1. H3O⁺-assisted hydrolysis of Ga(OH)2(H2O)–PH2 (a cluster mimicking GaP) at the Ga–P bond in water, 4 further explicit waters, etchant at 1 mol/L, hydrolysis: LC-ωPBE-D3(BJ)/SMD//B3LYP-D4 (remark: this method missed its lab check; in ωB97M-V/SMD it lies below a neighboring minimum, so is no barrier from that side; includes the metal's uptake of water; the metal may hold too few waters) G_rel(TS2) at 25 °C (Ga–P bond rupture, isolated reactants = 0) -8.4 kJ mol⁻¹
2. aqueous Si-Ge scission with OH⁻ as the etching species (SiH(GeH3)(OH)-GeH3 cluster for SiGe), 3 further explicit waters, etchant at 1 mol/L, associative path: B3LYP-D4/C-PCM (remark: this method missed its lab check; ωB97M-V's barriers for Ge and SiGe are far above those from measured etch rates) ΔG at 25 °C from the lower to the upper of the two points defining the ωB97M-V barrier 64.4 kJ mol⁻¹
3. CH3CCC(CH3)O adsorbed on Al/Rh-terminated RhAl(110): detailed balance with unit sticking on r²SCAN+rVV10//rev-vdW-DF2 (remark: the same calculation in rev-vdW-DF2 missed its lab check on binding energies) lg(k_des/s⁻¹) at T = 200 °C -12.2, lg(k_des/s⁻¹) at T = 300 °C -6.7, lg(k_des/s⁻¹) at T = 400 °C -2.8
4. In-Ga-Zn oxide (amorphous, 2:1:2 metal atomic ratio), Zn atom (bonded to 4 O; 3.52 Å from the defect) at an O vacancy (charge +2; the missing O was bonded to 2 In, 1 Ga and 1 Zn; nearest metals Zn at 1.9 Å, Ga at 2.0 Å, In at 2.4 Å, In at 2.6 Å and Ga at 3.3 Å): HSE06 on r²SCAN geometries (remark: such values missed their lab check; a learned potential made the glass) nuclear quadrupole coupling constant C_Q of ⁶⁷Zn 34.3 MHz
5. gas-phase reaction [ZrPh4]2 → 2 ZrPh4: PBE0-D3(BJ) (remark: not checked against measurements) Δ_dissH(298 K) 89.1 kJ mol⁻¹, entropy of reaction at 298 K and 1 bar 269 J/(mol K)
6. sapphire (aluminum(III) oxide), F_O-H_i associate, charge +1, spin 1/2, about C1 symmetry, nucleus: O with 4 Al at 1.84 to 1.99 Å and 1 H at 2.04 Å, 2.04 Å from the atom with the most spin: DD-PBE0 on HSE06 geometries (remark: this charge is never the stable one) ¹⁷O hyperfine coupling (A_xx + A_yy + A_zz)/3 -42.4 MHz, ¹⁷O anisotropic HFCC A_aniso (A∥ = A_iso + 2A_aniso) -9.43 MHz, nuclear quadrupole coupling constant of ¹⁷O 2.13 MHz, Voronoi atomic spin population ρ 0.051 electrons
7. clean Cu(111), reaction EtSH → SEt* + H* (dissociative adsorption), 0.88 nm² cell: r²SCAN+rVV10 (remark: this method missed its lab check on barriers) activation barrier relative to the adsorbed state 0.37 eV, transition state energy with respect to the isolated reactants -0.55 eV, energy barrier of the reverse step 1.02 eV, maximum uphill energy along the reaction pathway, from any state to any later one 0.37 eV
8. layered hexagonal (held flat) ZnO, clamped to the wurtzite phase's (0001) plane at -2% biaxial strain: HSE06 on r²SCAN+rVV10 geometries (remark: not checked against measurements) relative energy (wurtzite film = 0) 411.2 meV per formula unit
9. pristine am-InGaZnO4 surface, Cl atom (in Cl2HSi; bonded to Si, and to Zn of the surface) of reacted SiHCl3 (split into Cl2HSi (on O and Zn) and Cl (on Ga)), coverage 0.86 per nm²: PBEsol ΔSCF on r²SCAN+rVV10 geometries (remark: not checked against measurements; one small patch, and a learned potential made the glass; other products may be lower) Cl 2p3/2 XPS chemical shift referenced to the Cl atom bonded to Si in the free SiHCl3 molecule -0.42 eV
10. the gas-phase dissociative ionization e⁻ + Zr(O)H2 → ZrH2 + O⁺ + 2 e⁻: PBE0-D3(BJ)//ωB97X-D3(BJ) (remark: not checked against measurements) thermochemical reaction threshold ΔE(0 K) 21.50 eV
11. α-diarsenic tritelluride (#12), Si_As, on the 4i site with 6 Te neighbours at a mean 2.87 Å: DD-RSH-CAM nearest-neighbour distance d_NN of Si (neighbour: Te), charge +1 2.64 angstrom, Si off-site displacement, q = +1 0.08 angstrom, nearest-neighbour distance d_NN of Si (neighbour: Te), charge 0 2.68 angstrom, Si off-site displacement, q = 0 0.06 angstrom, nearest-neighbour distance d_NN of Si (neighbour: Te), charge -1 2.72 angstrom, Si off-site displacement, q = -1 0.11 angstrom
12. conversion of Al(CH3CH(CH2)CH3)2 and TiF4 into Al(CH3CH(CH2)CH3)2F and TiF3 (all adsorbed) on the aluminum-terminated (110) face of Al3Ti: harmonic transition-state theory on RPBE//rev-vdW-DF2 (remark: the barrier may be too low, as DFT didn't follow the whole path) log10 of the forward rate coefficient in s⁻¹ per surface site at 200 °C, for unit coverages of the reactants -0.1, log10 of the forward rate coefficient in s⁻¹ per surface site at 300 °C, for unit coverages of the reactants 2.3, log10 of the forward rate coefficient in s⁻¹ per surface site at 400 °C, for unit coverages of the reactants 3.9, log10 of the reverse reaction rate per site in s⁻¹ at unit coverages and 300 °C 7.6